Computed values

According to BLYP, the (110) Mg2TaN3 surface [C2/c] (slab thickness = 9.9 Å) has a calculated E_gap of 2.00 eV.

According to DFT-LDA, the (110) TaCoNiAl surface [F-43m] (slab thickness = 4.2 Å) has a calculated E_gap of 0.00 eV.